Calculated properties

Si0.5Ge0.5(001) channel strained to Si with HfO2/SiO2 as gate dielectric, Si dangling bond (backed by two Si and one Ge) (charge 0; spin moment 1 μB; 0.6 Å into the Si0.5Ge0.5 from the Si0.5Ge0.5/SiO2 interface at the channel's upper face; nearest its centre are Si at 0.0 Å, Si at 2.4 Å and Ge at 2.4 Å) in a stack by PBEsol on HSE06 geometries (remark: atoms' shifts narrowly missed their lab check; one small model of the interface; the alloy is an ordered stand-in) -> initial-state Ge 2p binding-energy shift caused by the defect (mean over 2 atoms 3.8 Å from the defect's centre) -0.01 eV, initial-state Si 2p binding-energy shift caused by the defect (one atom 3.8 Å from the defect's centre) 0.01 eV, initial-state O 1s binding-energy shift caused by the defect (one atom 4.0 Å from the defect's centre) 0.00 eV, initial-state Si 2p binding-energy shift caused by the defect (one atom 4.1 Å from the defect's centre) -0.01 eV, initial-state Si 2p binding-energy shift caused by the defect (mean over 2 atoms 4.2 Å from the defect's centre) -0.01 eV, initial-state O 1s binding-energy shift caused by the defect (one atom 4.2 Å from the defect's centre) -0.01 eV
Si0.5Ge0.5 biaxially strained to match the underlying Si(001) substrate, Si vacancy (charge -2; 7.7 Å into the Si0.5Ge0.5 from the interface; nearest its centre are Ge at 1.8 Å, Si at 1.9 Å and Ge at 2.0 Å) in a stack by PBEsol on HSE06 geometries (remark: atoms' shifts narrowly missed their lab check; one small model of the interface; not converged with the cell's size) -> initial-state Ge 2p binding-energy shift caused by the defect (one atom 4.4 Å from the defect's centre) -0.33 eV